DFT results

Formula & Space group & Method & Remark & Result \\
\hline
ordered BeGe$_{0.5}$Si$_{0.5}$N$_2$ & I-4 & r²SCAN & signs depend on the cell's orientation & electro-optic coefficient r$_{51}$ 0.10 pm/V; electro-optic coefficient r$_{63}$ 0.09 pm/V; electro-optic coefficient r$_{13}$ 0.05 pm/V; electro-optic coefficient r$_{41}$ 0.00 pm/V \\
ordered Ga$_{0.75}$Al$_{0.25}$N & P-43m & r²SCAN & signs depend on the cell's orientation & electro-optic coefficient r$_{41}$ 0.15 pm/V \\
AlO$_4$P & P2$_1$ & r²SCAN & signs depend on the cell's orientation & electro-optic coefficient r$_{43}$ 0.10 pm/V; electro-optic coefficient r$_{61}$ 0.07 pm/V \\
Al$_2$GeN$_4$Zn & I-42m & r²SCAN & signs depend on the cell's orientation & electro-optic coefficient r$_{41}$ -0.16 pm/V; electro-optic coefficient r$_{63}$ -0.11 pm/V \\
ordered Ge$_{0.5}$Si$_{0.5}$ & P-6m2 & r²SCAN & signs depend on the cell's orientation & electro-optic coefficient r$_{22}$ 0.02 pm/V \\
Al$_3$ClLi$_4$O$_{12}$Si$_3$ & P-43n & r²SCAN & signs depend on the cell's orientation & electro-optic coefficient r$_{41}$ -0.12 pm/V \\
GaAl2N3 & Cc & r²SCAN & signs depend on the cell's orientation & electro-optic coefficient r$_{51}$ 0.23 pm/V; electro-optic coefficient r$_{42}$ 0.22 pm/V; electro-optic coefficient r$_{53}$ -0.01 pm/V; electro-optic coefficient r$_{31}$ 0.00 pm/V \\
Al$_3$CuP$_2$Se$_2$ & P-4m2 & r²SCAN & signs depend on the cell's orientation & electro-optic coefficient r$_{51}$ -0.39 pm/V; electro-optic coefficient r$_{13}$ -0.07 pm/V \\
Al9Si2O16(BO3) & Cm & r²SCAN & signs depend on the cell's orientation & electro-optic coefficient r$_{53}$ -0.14 pm/V \\
ZnBe$_3$Se$_4$ (zinc beryllium selenide) & P-43m & r²SCAN & signs depend on the cell's orientation & electro-optic coefficient r$_{41}$ -0.29 pm/V \\
Al$_4$CO$_4$ & Cmc2$_1$ & r²SCAN & signs depend on the cell's orientation & electro-optic coefficient r$_{23}$ -0.40 pm/V; electro-optic coefficient r$_{33}$ 0.40 pm/V; electro-optic coefficient r$_{51}$ 0.19 pm/V; electro-optic coefficient r$_{13}$ -0.17 pm/V; electro-optic coefficient r$_{42}$ 0.02 pm/V \\
BeS & R3m & r²SCAN & signs depend on the cell's orientation & electro-optic coefficient r$_{33}$ 0.29 pm/V; electro-optic coefficient r$_{13}$ -0.14 pm/V \\
BaN$_{10}$Si$_7$ & Pc & r²SCAN & signs depend on the cell's orientation & electro-optic coefficient r$_{31}$ 0.09 pm/V \\
NaAlP2S6 & Fdd2 & r²SCAN & signs depend on the cell's orientation & electro-optic coefficient r$_{42}$ -0.08 pm/V \\
Al$_2$GeO$_7$Sr$_2$ & P2$_1$ & r²SCAN & signs depend on the cell's orientation & electro-optic coefficient r$_{52}$ -0.10 pm/V; electro-optic coefficient r$_{63}$ -0.08 pm/V \\
Mg5Te4Se & P3m1 & r2SCAN and r2SCAN+rVV10 & signs depend on the cell's orientation & electro-optic coefficient r$_{33}$ -0.16 pm/V \\
SrSi6N8 & Imm2 & r²SCAN & signs depend on the cell's orientation & electro-optic coefficient r$_{51}$ 0.13 pm/V \\
Ba3SrSi8O8N8 & P1 & r²SCAN & signs depend on the cell's orientation & electro-optic coefficient r$_{11}$ 0.19 pm/V \\
ordered Sc$_{0.25}$Al$_{0.75}$N & Cm & r²SCAN & signs depend on the cell's orientation & electro-optic coefficient r$_{33}$ 0.49 pm/V \\
ordered CuAlSe$_{1.5}$S$_{0.5}$ & C2 & r²SCAN & signs depend on the cell's orientation & electro-optic coefficient r$_{61}$ 0.17 pm/V \\
ZnGaAlF$_6$ (zinc gallium aluminum fluoride) & P312 & r²SCAN & signs depend on the cell's orientation & electro-optic coefficient r$_{41}$ -0.89 pm/V; electro-optic coefficient r$_{22}$ -0.55 pm/V \\
zinc-blende AlP & - & r²SCAN & signs depend on the cell's orientation & electro-optic coefficient r$_{41}$ -0.80 pm/V \\
AgCuAl$_2$Se$_4$ (silver copper aluminum selenide) & I-42m & r²SCAN & signs depend on the cell's orientation & electro-optic coefficient r$_{63}$ -0.17 pm/V; electro-optic coefficient r$_{41}$ 0.09 pm/V \\
10H-CSi & P3m1 & r²SCAN & signs depend on the cell's orientation & electro-optic coefficient r$_{51}$ 0.29 pm/V; electro-optic coefficient r$_{13}$ 0.29 pm/V; electro-optic coefficient r$_{33}$ -0.20 pm/V \\
C$_3$GaNSi$_3$ & Pm & r²SCAN & signs depend on the cell's orientation & electro-optic coefficient r$_{62}$ 0.32 pm/V; electro-optic coefficient r$_{53}$ 0.28 pm/V; electro-optic coefficient r$_{21}$ 0.19 pm/V; electro-optic coefficient r$_{11}$ 0.18 pm/V; electro-optic coefficient r$_{33}$ -0.14 pm/V; electro-optic coefficient r$_{31}$ 0.11 pm/V \\
SrMg$_2$Al$_2$N$_4$ (strontium magnesium aluminum nitride) & Cm & r²SCAN & signs depend on the cell's orientation & electro-optic coefficient r$_{23}$ 0.28 pm/V; electro-optic coefficient r$_{42}$ 0.04 pm/V \\